Calculated properties

Compound	Symmetry	Case	Method	Remark	Result
amorphous SiO2 with 4.1 OH per nm²	-	reaction O-H* + Ru(tmm)(CO)3 → O-Ru(CO)3(tmm·H)* (Ru(tmm)(CO)3 = tricarbonyl(trimethylenemethane)ruthenium) at a full inhibitor layer of tris(dimethylamino)(methyl)silane (bound by SiMe(NMe2)3 + H* → SiC5H15N2* + C2H7N; 1.4 per nm²), less one molecule per cell,, 1.45 nm² cell, gas at 10 Pa	transition-state theory on optB88-vdW//r²SCAN+rVV10	not checked against measurements; one patch of a glass that a learned potential made; the product can fall back, so it assumes a further step that takes 1 s; the slab has a lower form; with estimated vibrations	base-10 logarithm of the per-site net rate in s⁻¹ at 150 °C, assuming no competing reactions -1.5; base-10 logarithm of the per-site net rate in s⁻¹ at 250 °C, assuming no competing reactions -1.6; base-10 logarithm of the per-site net rate in s⁻¹ at 350 °C, assuming no competing reactions -3.1
ZB indium phosphide	-	Cu at the In position, defects of charge -2, ignoring scattering from mobile carriers	PBEsol (partly with r²SCAN force constants) + T-matrix and Boltzmann transport	the same calculation in r2SCAN missed its lab check on dopants that give free carriers; the defect's scattering is probably a little low; the change in the bonds probably reaches beyond the atoms calculated	phononic thermal conductivity at room temperature with 1 × 10¹⁷ defects per cubic centimeter 51.1 W m⁻¹ K⁻¹; phonon thermal conductivity at room temperature and a defect density of 1 × 10¹⁸ cm⁻³ 50.6 W m⁻¹ K⁻¹; phononic thermal conductivity at room temperature with 1 × 10¹⁹ defects per cubic centimetre 46.6 W m⁻¹ K⁻¹; 300 K lattice thermal conductivity at a defect density of 1E20 cm-3 31.2 W m⁻¹ K⁻¹; kL (300 K, defect conc. 1e21 cm⁻³) 14.9 W m⁻¹ K⁻¹
hcp cobalt	P6_3/mmc	substitutional Sc impurity	GGA-PBEsol	the same calculation in RPBE missed its lab check	V_rel 6.8 Å3; formation energy sensitivity to equibiaxial tensile strain in the (001) plane, ∂E_form/∂ε -127 meV/%; strain coefficient of the formation energy for uniaxial stress along [100], tension positive -37 meV/%
t-HfO2 (P42/nmc)	-	on a (101) polar-phase template at +3% epitaxial strain, each phase in its own minimum-energy orientation	r²SCAN	not checked against measurements; the tetragonal cell is distorted, and is tetragonal only on average	shortest lattice parameter of the pseudocubic cell 5.049 Å; intermediate pseudocubic lattice parameter 5.181 Å; longest pseudocubic axis 5.208 Å